Simulation summary

compound & method & remark & minimum energy thermochemically required for the reaction at 0 K [eV] \\
\hline
gas-phase dissociative electron attachment e⁻ + GeHMe2Cl → GeHMeCl + CH3⁻ & ωB97M-V//ωB97X-D3(BJ) & not checked against measurements & 3.34 \\
the gas-phase ion-pair formation e⁻ + SiMe2(NH2) → SiMe(NH2)⁺ + CH3⁻ + e⁻ & CCSD(T)//ωB97X-D3(BJ) & not checked against measurements & 9.95 \\